Calculated properties

compound	system	functional	remark	result
gaseous ZrClBr	name: bromochlorozirconium	PBE0-D3(BJ)//ωB97X-D3(BJ)	not checked against measurements; a ground state's spin is unsure	adiabatic electron affinity 1.31 eV; anion vertical detachment energy 1.37 eV
gaseous LaBr(NH2)	name: amidobromolanthanum	ωB97M-V//ωB97X-D3(BJ)	not checked against measurements	adiabatic electron affinity 0.99 eV
gaseous MoO2Cl(NMe3)	name: chlorodioxo(trimethylamine)molybdenum	ωB97M-V//ωB97X-D3(BJ)	not checked against measurements; a ground state's spin is unsure	adiabatic electron affinity 1.18 eV
gaseous SeCl	name: selenium monochloride	ωB97M-V//ωB97X-D3(BJ)	-	adiabatic electron affinity 2.39 eV
gaseous SbH(vinyl)	name: hydrido(vinyl)antimony	ωB97M-V//ωB97X-D3(BJ)	not checked against measurements	adiabatic electron affinity 1.29 eV
gaseous SiH2ClBr	name: bromochlorosilane	B2GP-PLYP-D3(BJ)//ωB97X-D3(BJ)	not checked against measurements	adiabatic electron affinity 0.46 eV; anion vertical detachment energy 2.54 eV
gaseous CoCp(CO)(N2)	name: carbonyl(cyclopentadienyl)(dinitrogen)cobalt	ωB97M-V//ωB97X-D3(BJ)	not checked against measurements; the double hybrid and the other functionals disagree; a ground state's spin is unsure; spin-contaminated; the ion is at best metastable	adiabatic electron affinity 0.64 eV
gaseous ZrBr3	name: zirconium tribromide	r²SCAN-D4//ωB97X-D3(BJ)	not checked against measurements; a ground state's spin is unsure	adiabatic electron affinity 1.48 eV; anion vertical detachment energy 1.72 eV
gaseous Al(SiCl3)Cl	name: chloro(trichlorosilyl)aluminium	ωB97M-V//ωB97X-D3(BJ)	not checked against measurements	adiabatic electron affinity 2.81 eV
gaseous WO2I	name: iododioxotungsten	ωB97M-V//ωB97X-D3(BJ)	not checked against measurements; spin-contaminated	adiabatic electron affinity 2.66 eV
gaseous GeH3(CF3)	name: (trifluoromethyl)germane	r²SCAN-D4//ωB97X-D3(BJ)	not checked against measurements; the ion is at best metastable	adiabatic electron affinity -0.19 eV; anion vertical detachment energy 1.60 eV
gaseous Si2Cl6	name: hexachlorodisilane (HCDS)	ωB97M-V//ωB97X-D3(BJ)	not checked against measurements	adiabatic electron affinity 1.21 eV; anion vertical detachment energy 2.66 eV
gaseous SiHEt2	name: diethylhydridosilicon	r²SCAN-D4//ωB97X-D3(BJ)	this method's mean absolute error is over its lab check's limit	adiabatic electron affinity 0.89 eV
gaseous OCH2CF3	name: 2,2,2-trifluoroethoxyl radical	r²SCAN-D4//ωB97X-D3(BJ)	this method's mean absolute error is over its lab check's limit	adiabatic electron affinity 2.36 eV
gaseous Co(MeCp)(CO)	name: carbonyl(methylcyclopentadienyl)cobalt	ωB97M-V//ωB97X-D3(BJ)	not checked against measurements; spin-contaminated	adiabatic electron affinity 0.80 eV; anion vertical detachment energy 1.32 eV
gaseous RuMe(CO)	name: carbonyl(methyl)ruthenium	B2GP-PLYP-D3(BJ)//ωB97X-D3(BJ)	not checked against measurements; a ground state's spin is unsure	adiabatic electron affinity 1.22 eV; anion vertical detachment energy 2.10 eV